First-principles data

Boltzmann equation in r2SCAN gives MgSnAsP (Cc) (temperature: 300) an average κL at 300 K (BTE, r2SCAN) of 13.96 W/m-K, a minimum over directions of the r2SCAN lattice thermal conductivity (LTC) at 300 K of 12.3 W/m-K, a highest-to-lowest directional ratio of lattice thermal conductivity κl at 300 K obtained by solving the BTE with r2SCAN force constants of 1.31, a r2SCAN Boltzmann-equation mean phonon linewidth relative to frequency at 300 K of 0.83 % and a wave-like tunneling fraction of the lattice thermal conductivity at 300 K from the Boltzmann transport equation with r2SCAN of 0.51 %.